PBE+D3(BJ) gives Hf3Ta2Se8Te2 (P3m1) an electronic density of states near the Fermi level (within about 0.4 eV) of 0.382 states/eV per atom.

LDA predicts that a sheet of LiNiI4 has an electronic density of states near the Fermi level (within about 0.4 eV) of 0.809 states/eV per atom.

PBE gives Pb3HfNb2O9 (Cmmm) (+2% uniaxial strain along [010]) an electronic density of states near the Fermi level (within about 0.4 eV) of 0.322 states/eV per atom, a strain energy per atom of 2.461 meV atom⁻¹ and a tension-positive uniaxial stress of 2.803 GPa.

LDA gives Ta2VC3 (C2/c) (+1.12% shear strain between [100] and [010]) an electronic density of states near the Fermi level (within about 0.4 eV) of 0.444 states/eV per atom.